{"formula": "rutile-based superlattice of TiO2 and GeO2 layered parallel to the (001) plane", "case": "fully relaxed P-421m cell, repeat of 2 + 2 cation layers", "xc": "DD-PBE0 on r2SCAN+rVV10 geometries", "remark": "not checked against measurements", "calculated VBM–CBM gap [eV]": 3.14}
{"formula": "zinc blende GaN co-doped with 4.17% Mg and 4.17% Hf on the cation sites", "case": "0 GPa, Ga44Mg2Hf2N48 quasirandom supercell, single configuration", "xc": "r2SCAN+rVV10", "remark": "the same calculation in HSE06 missed its lab check", "calculated VBM–CBM gap (counting any defect levels) [eV]": 1.93}
{"formula": "ZrO2 (polar orthorhombic Pca2₁) doped with Sr on 6.25% of the cation sublattice and charge-balanced by vacancies on 3.12% of O sites", "case": "(111) film, in-plane biaxial strain 0%, a single quasi-random Zr30Sr2O62 configuration", "xc": "HSE06 on r2SCAN+rVV10 geometries", "remark": "not checked against measurements", "calculated VBM–CBM gap (counting any defect levels) [eV]": 5.04}
{"formula": "polar orthorhombic (Pca21) Hf0.5Zr0.5O2 with Y on 6.25% of the cation sites and compensating vacancies on 1.56% of the O sites", "case": "(111) film at +2% biaxial strain, one quasi-random Hf15Zr15Y2O63 cell", "xc": "HSE06 on r2SCAN+rVV10 geometries", "remark": "not checked against measurements", "calculated VBM–CBM gap (counting any defect levels) [eV]": 4.95}
{"formula": "monoclinic (P21/c) ZrO2 with Y on 3.12% of the cation sites and Nb on 3.12% of the cation sites", "case": "stress-free, one quasi-random Zr30YNbO64 cell", "xc": "DFT-LDA", "remark": "not checked against measurements", "calculated VBM–CBM gap (counting any defect levels) [eV]": 3.12}
{"formula": "wurtzite ZnO, 180° domain wall, (21-30) wall plane", "case": "IDB* inversion domain boundary, kinks every 2½ unit cells, wall step by motion of these kinks, biaxial strain of -3% normal to the c axis", "xc": "r2SCAN+rVV10", "remark": "not checked against measurements; small changes of the gap are unreliable", "calculated VBM–CBM gap (of a single domain, on the supercell's k-mesh) [eV]": 1.17, "calculated VBM–CBM gap (with the walls, on the supercell's k-mesh) [eV]": 1.16, "VBM shift relative to a single domain [eV]": 0.05, "conduction band minimum relative to that of a single domain [eV]": 0.04}
{"formula": "boron- and fluorine-doped TiO2 anatase (1 B in place of titanium and 1 F in place of oxygen in 8 formula units)", "case": "minimum-energy configuration among those examined, symmetry P1, at zero applied stress", "xc": "DFT-LDA", "remark": "not checked against measurements", "calculated VBM–CBM gap [eV]": 2.17}
{"formula": "rock-salt GaN doped with 33.3 at.% In (cation basis)", "case": "0 GPa, Ga32In16N48 quasirandom supercell, single configuration", "xc": "HSE06 on r2SCAN+rVV10 geometries", "remark": "this method missed its lab check", "calculated VBM–CBM gap (counting any defect levels) [eV]": 2.10}
{"formula": "monoclinic Hf0.5Zr0.5O2, space group P21/c, with Si substituted on 6.25% of the cation sublattice", "case": "Hf15Zr15Si2O64 SQS supercell, one configuration, matched to the polar phase's (001) plane at -2% biaxial strain, own lowest-energy orientation", "xc": "HSE06 on r2SCAN+rVV10 geometries", "remark": "not checked against measurements; the monoclinic phase is strongly distorted", "calculated VBM–CBM gap (counting any defect levels) [eV]": 5.72}
{"formula": "Be-doped, O-deficient anatase TiO2 (1 Be_Ti + 1 V_O in 16 f.u.)", "case": "minimum-energy configuration among those examined, symmetry P1, at zero applied stress", "xc": "HSE06 on r2SCAN+rVV10 geometries", "remark": "not checked against measurements", "calculated VBM–CBM gap [eV]": 3.85}
{"formula": "HfO2 (polar orthorhombic Pca2₁) doped with Ba on 3.12% of the cation sublattice and charge-balanced by vacancies on 1.56% of O sites", "case": "(111) film, in-plane biaxial strain -2%, a single quasi-random Hf31BaO63 configuration", "xc": "r2SCAN+rVV10", "remark": "not checked against measurements", "calculated VBM–CBM gap (counting any defect levels) [eV]": 4.44}
{"formula": "Sc-doped, O-deficient anatase TiO2 (2 Sc_Ti + 1 V_O in 8 f.u.)", "case": "minimum-energy configuration among those examined, symmetry P1, at zero applied stress", "xc": "r2SCAN+rVV10", "remark": "not checked against measurements; the anatase cell is probably only metastable; the anatase cell is partly reconstructed", "calculated VBM–CBM gap [eV]": 3.31}
{"formula": "zinc- and tantalum-codoped wurtzite AlN, with 25% and 12.5% of cation sites occupied, respectively", "case": "0 GPa, Al30Zn12Ta6N48 quasirandom supercell, single configuration", "xc": "DFT-LDA", "remark": "the same calculation in HSE06 missed its lab check", "calculated VBM–CBM gap (counting any defect levels) [eV]": 1.14}
{"formula": "rutile TiO2 with 1 Al for Ti and 1 V for Ti in 8 formula units", "case": "lowest arrangement found, stress-free, space group P1", "xc": "DD-PBE0 on r2SCAN+rVV10 geometries", "remark": "not checked against measurements", "calculated VBM–CBM gap [eV]": 2.85}
{"formula": "RP Ca3Zr2O7", "case": "(001) film at 0% biaxial strain, space group Cmc21", "xc": "DD-PBE0 on r2SCAN+rVV10 geometries", "remark": "not checked against measurements", "calculated VBM–CBM gap [eV]": 6.22}
{"formula": "tetragonal (P42/nmc) Hf0.5Zr0.5O2:Sc with Sc at a cation-site fraction of 6.25% and compensating V_O at an O-site fraction of 1.56%", "case": "Hf15Zr15Sc2O63 SQS supercell, one configuration, matched to the polar phase's (001) plane at 0% biaxial strain, own lowest-energy orientation", "xc": "DFT-LDA", "remark": "not checked against measurements", "calculated VBM–CBM gap (counting any defect levels) [eV]": 4.00}
{"formula": "rock salt GaN with Zn on 33.3% of the cation sites and Nb on 16.7% of the cation sites", "case": "stress-free, one quasi-random Ga24Zn16Nb8N48 cell", "xc": "HSE06 on r2SCAN+rVV10 geometries", "remark": "this method missed its lab check", "calculated VBM–CBM gap (counting any defect levels) [eV]": 2.08}
{"formula": "t-phase HfO2 (space group P42/nmc)", "case": "on a (111) polar-phase template at -1% epitaxial strain, each phase in its own minimum-energy orientation", "xc": "r2SCAN meta-GGA", "remark": "not checked against measurements; the atoms moved further after the cell was relaxed, which leaves some stress", "calculated VBM–CBM gap [eV]": 5.03}
{"formula": "tetragonal (P42/nmc) Hf0.5Zr0.5O2:Al with Al at a cation-site fraction of 6.25% and compensating V_O at an O-site fraction of 1.56%", "case": "Hf15Zr15Al2O63 SQS supercell, one configuration, matched to the polar phase's (001) plane at -2% biaxial strain, own lowest-energy orientation", "xc": "HSE06 on r2SCAN+rVV10 geometries", "remark": "not checked against measurements", "calculated VBM–CBM gap (counting any defect levels) [eV]": 5.73}
{"formula": "wurtzite AlN with 8.33% Yb on the cation sublattice", "case": "0 GPa, Al44Yb4N48 quasirandom supercell, single configuration", "xc": "HSE06 on r2SCAN+rVV10 geometries", "remark": "this method missed its lab check; 4f levels left out", "calculated VBM–CBM gap (counting any defect levels) [eV]": 5.13}
{"formula": "indium- and chlorine-doped TiO2 anatase (2 In in place of titanium and 2 Cl in place of oxygen in 8 formula units)", "case": "stress-free Cm structure, most stable atomic arrangement found", "xc": "DD-PBE0 on r2SCAN+rVV10 geometries", "remark": "not checked against measurements; the anatase cell is probably only metastable", "calculated VBM–CBM gap [eV]": 4.76}
{"formula": "B4-type AlN with 41.7% of its cation sites occupied by Sc, columnar dopant ordering along the c axis", "case": "unstrained Al28Sc20N48 supercell", "xc": "HSE06 hybrid DFT", "remark": "this method missed its lab check", "calculated VBM–CBM gap (counting any defect levels) [eV]": 4.22}
{"formula": "orthorhombic antipolar HfO2 (space group No. 61, Pbca) containing silicon on 6.25% of its cation sites", "case": "Hf30Si2O64 SQS supercell, one configuration, matched to the polar phase's (001) plane at +1% biaxial strain, own lowest-energy orientation", "xc": "HSE06 on r2SCAN+rVV10 geometries", "remark": "not checked against measurements", "calculated VBM–CBM gap (counting any defect levels) [eV]": 5.52}
{"formula": "wurtzite GaN with Ca on 16.7% of the cation sites and Zr on 16.7% of the cation sites", "case": "stress-free, one quasi-random Ga32Ca8Zr8N48 cell", "xc": "HSE06 hybrid DFT", "remark": "this method missed its lab check", "calculated VBM–CBM gap (counting any defect levels) [eV]": 2.50}
{"formula": "layered hexagonal phase of GaN containing calcium at 8.33% and zirconium at 8.33% of the cation sites, constrained to stay flat", "case": "0 GPa, Ga40Ca4Zr4N48 quasirandom supercell, single configuration", "xc": "HSE06 on r2SCAN+rVV10 geometries", "remark": "this method missed its lab check", "calculated VBM–CBM gap (counting any defect levels) [eV]": 2.40}
{"formula": "CaTiO3 in its perovskite form", "case": "(110) film clamped to the lattice of SrRuO3, space group Pna21", "xc": "r2SCAN+rVV10", "remark": "not checked against measurements", "calculated VBM–CBM gap [eV]": 3.00}
{"formula": "Pca2_1 ZrO2:(Y,Ge) with 6.25% Y and 3.12% Ge on the cation sublattice and 1.56% charge-compensating V_O on the O sublattice", "case": "σ = 0, Zr29Y2GeO63 SQS (one configuration), homogeneous P reversal through Pbcm, O anions traversing the metal planes", "xc": "HSE06 on r2SCAN+rVV10 geometries", "calculated VBM–CBM gap (at the transition state) [eV]": 5.00}
{"formula": "zinc blende Ga0.75Sc0.25N with In on 4.17% of the cation sites", "case": "stress-free, one quasi-random Ga34Sc12In2N48 cell", "xc": "HSE06 on r2SCAN+rVV10 geometries", "remark": "this method missed its lab check", "calculated VBM–CBM gap (counting any defect levels) [eV]": 3.45}
{"formula": "ZrO2 (polar orthorhombic Pca2₁) doped with Sc on 6.25% of the cation sublattice and charge-balanced by vacancies on 1.56% of O sites", "case": "+2% biaxially strained (111) film, disorder represented by a single Zr30Sc2O63 SQS, concerted polarization flip, polar and spacer layers exchanging roles", "xc": "HSE06 on r2SCAN+rVV10 geometries", "calculated VBM–CBM gap (at the transition state) [eV]": 5.32}
{"formula": "polar orthorhombic (Pca21) ZrO2 with Ce on 6.25% of the cation sites", "case": "film orientation (111), biaxial strain +2%, one Zr30Ce2O64 SQS, switching path: uniform, via tetragonal", "xc": "HSE06 on r2SCAN+rVV10 geometries", "remark": "the tetragonal structure is distorted", "calculated VBM–CBM gap (at the transition state) [eV]": 4.06}
{"formula": "Hf0.5Zr0.5O2 (polar orthorhombic Pca2₁) doped with Ca on 3.12% of the cation sublattice and charge-balanced by vacancies on 1.56% of O sites", "case": "film orientation (111), biaxial strain +2%, one Zr16Hf15CaO63 SQS, switching path: uniform, via tetragonal", "xc": "HSE06 on r2SCAN+rVV10 geometries", "remark": "the tetragonal structure is no minimum here, so the path may pass by others", "calculated VBM–CBM gap (at the transition state) [eV]": 5.48}
{"formula": "5-layer stack of WSe2 in AbA CaC BcB CaC AcA stacking", "case": "stacking order: bottom → top, anions: uppercase", "xc": "HSE06 on r2SCAN+rVV10 geometries", "remark": "not checked against measurements", "calculated VBM–CBM gap [eV]": 1.64}